Simulation summary

At the DFT-PBEsol level, Hg2TlAlCl4 [Cm] shows a formation energy of -1.00 eV atom⁻¹. According to DFT (r2SCAN), MnPd₄Ag [P1̄, No. 2] has a magnetization M of 0.00 μB per atom. At the DFT (r2SCAN) level, CaPd₄O₈ [R3̄m, No. 166] ((0001) biaxial strain, ε = +1.5%) shows a unit-cell parameter a of 6.282 Å, a lattice constant c of 16.32 Å, a volumetric mass density of 5.302 g/cm^3, a mean NN distance of 2.075 Å, a distance from oxygen to the closest atom in its first coordination shell of 2.030 Å and a longest O–X distance (X = first-shell neighbor) of 2.178 Å. At the r2SCAN+rVV10 level, Hf₄Pt₄TlInSb₂ [I4̄, No. 82] shows a formation energy of -0.97 eV atom⁻¹. At the r2SCAN+D3(BJ) level, Ga₄Al₄Se₇S [P3m1, No. 156] shows a computed lowest direct bandgap of 1.491 eV. According to DFT (r2SCAN), Sn₂GeSi₅ [Amm2, No. 38] has a formation energy of 0.13 eV atom⁻¹. At the DFT-PBEsol level, Co₅CuIn₆ [Cmmm, No. 65] shows a magnetization M of 0.21 μB per atom. At the MACE-MPA-0 (machine-learned potential) level, CoRu₆ [R3̄m, No. 166] shows a shear modulus (VRH average) of 182.7 GPa, an E_VRH of 453.0 GPa, a C11 of 591.5 GPa, a C12 of 177.4 GPa, a C13 of 130.3 GPa and a C33 of 559.6 GPa. At the DFT-PBEsol level, InVF₆ [Fm3̄m, No. 225] (fixed LuVF₆ cell) shows a magnetization M of 0.25 μB per atom. According to hybrid DFT (HSE06), NiCu₃Al₈ [C222, No. 21] (12 GPa) has an electronic density of states near the Fermi level (within about 0.4 eV) of 0.275 states/eV per atom. According to DFT-PBEsol, HfIr [P4/mmm, No. 123] (fixed NbIr cell) has an electronic density of states near the Fermi level (within about 0.2 eV) of 0.785 states/eV per atom, a mean Fermi speed of 6.494 10⁵ m/s, a shear modulus (VRH average) of 65.76 GPa, an E_VRH of 184.3 GPa, a C11 of 480.3 GPa and a C12 of 164.3 GPa. At the sX-LDA level, Pb₂Cd₂SSe₃ [Cm, No. 8] shows a computed lowest direct bandgap of 1.108 eV.